Simulation summary

crystal; symmetry; system; method; remark; result
hexagonal lanthanum sesquioxide; P-3m1; aluminum-for-lanthanum substitution next to a strontium-for-lanthanum substitution, charge -1, atom: Sr with 7 O at 2.40 to 2.83 Å, part of the defect; HSE06 ΔSCF on r2SCAN geometries; such values missed their lab check, which had only other elements; Sr 3d XPS chemical shift vs. Sr on the La site (q = -1) 0.06 eV
monoclinic ZrO2; P21/c; C on O's site next to Sr on Zr's site, charge +2, on the O site with 3 Zr at 2.05 to 2.16 Å, atom: Sr with 6 O at 2.34 to 2.48 Å and 1 C at 2.95 Å, part of the defect; r2SCAN ΔSCF; such values missed their lab check, which had only other elements; "Sr 3d XPS chemical shift vs. Sr on the Zr site (q = -2) 1.95 eV; initial-state contribution to the Sr 3d core-level shift relative to substitutional Sr on the Zr site in charge state -2 1.92 eV; final-state contribution to the Sr 3d core-level shift relative to Sr on the Zr site in charge state -2 0.03 eV"
antiferrodistortive strontium titanium trioxide; -; niobium-for-titanium substitution, charge +1, atom: Sr with 12 O at 2.65 to 2.88 Å, 3.4 Å from the defect; r2SCAN ΔSCF; such values missed their lab check, which had only other elements; "Sr 3d core-level binding energy shift from the defect-free crystal 0.05 eV; initial-state component of the strontium 3d XPS chemical shift, referenced to the defect-free host 0.04 eV; final-state contribution to the Sr 3d core-level shift relative to the perfect crystal 0.01 eV"